Calculated properties

Crystal; Space group; System; Functional; Principal ¹⁴N hyperfine value (smallest in size) [MHz]; Principal ¹⁴N hyperfine value (middle in size) [MHz]; Principal ¹⁴N hyperfine value (largest in size) [MHz]; Core-polarization part of the isotropic ¹⁴N hyperfine coupling [MHz]
β-silicon nitride; P6_3/m; iron interstitial, charge -2, spin 1, about Cs symmetry, nucleus: N with 4 Si at 1.80 to 1.89 Å, 2.78 Å from the atom with the most spin; HSE06; -4.26; -5.78; -7.74; 2.23